Computed values

According to r2SCAN ΔSCF on r2SCAN+rVV10 geometries, a C atom (in C6H10; bonded to 2 C, and to C of the surface) of reacted 3-hexyne (turned into C7H13 (with CH3 from the slab, on Si)) on amorphous SiO<sub>2</sub> surface at a coverage of 4.1 Si-CH<sub>3</sub> groups per nm² (adsorption density 0.69 nm⁻²) (remark: its lab check passed, but had no case like this; one small patch, and a learned potential made the glass; other products may be lower) has a BE(C 1s) relative to E<sub>vac</sub> of the surface prior to adsorption (single-line experimental calibration) of 289.49 eV.